G0W0 from r2SCAN + r2SCAN relaxation energies gives interstitial B in ZrSiO4 (I41/amd) (remark: a lower state may be missing; an unsure finite-size correction; the host's gap may be too narrow; not converged with the cell's size; not checked against measurements) a transition level above valence band (+3/+1) of 4.78 eV.
DD-PBE0 on HSE06 geometries predicts that chromium on the hafnium site (Cr_Hf) in hafnium zirconate (Pc) (polar orthorhombic phase, Hf and Zr in alternate (001) planes, charge +1, spin 1/2, about C1 symmetry, nucleus: Zr with 7 O at 2.03 to 2.30 Å, 3.33 Å from the atom with the most spin) (remark: hardly checked against measurements for such a metal; may be spin-contaminated; the isotropic part is numerically unsure by about 3 MHz; the isotropic part lacks core polarization) has an isotropic ⁹¹Zr hyperfine coupling a of -13.2 MHz.
r2SCAN meta-GGA predicts that C on Si's site next to Hf on Si's site in beta-Si3N4 (P63/m) (net spin 1 μB at charge -1 and 0 μB at charge -2) (remark: it has rearranged away from the named sites; such energies were too low in their lab check) has a vertical emission energy if radiative (electron capture at charge -1) of 0.06 eV and a vertical photoionization energy (hole release from charge -1) of 4.92 eV.
r2SCAN+rVV10 gives an unsupported 6-cation-layer (111) slab cleaved from ferroelectric o-ZrO2 (Pca21) (P ∥ c, 1 × (OH⁻ at +P, H⁺ at −P), 2 Gd_Zr + 1 V_O per 46 Å² cell, dopants mid-film) (remark: not checked against measurements; the doped film is only metastable) a solution energy (taking up bixbyite Gd2O3 and giving off monoclinic ZrO2) of 0.170 eV per Gd.